SiO2 on the polar faces of 4H-SiC, added As atom (bonded to 3 O at 1.75 to 1.83 Å; 4.7 Å into the amorphous SiO2 from the interface at the Si face (0001) of 4H-SiC) at a Si dangling bond (backed by three O) with As in place of the Si (charge 0; 4.7 Å into the amorphous SiO2 from the interface at the Si face (0001) of 4H-SiC) in a stack
functional: HSE06 ΔSCF
remark: atoms' shifts narrowly missed their lab check; one small model of the interface
difference of the As 3d binding energy from that of gaseous AsH3 (the solid's counted from the valence band maximum of 4H-SiC, and the gas's from the vacuum level): -5.88 eV